First-principles data

| Compound | Symmetry | Functional | Highest zone-centre vibration of the computed cell [cm⁻¹] | Energy of mixing from TaPd2 and NbPd2 in the Immm structure [meV/atom] |
|---|---|---|---|---|
| Pd$_4$NbTa | C2/m, No. 12 | PET-MAD-S 1.6 (machine-learned potential) | 235.9 | 0.391 |